Calculated properties

TaCo6Ti5 [Cmmm, no. 65], at 20 gigapascals / EAM (force field) (remark: doubtful: it relaxed to a cell whose proportions differ from the given one's by over 8%) / volume 12.6 Å³/atom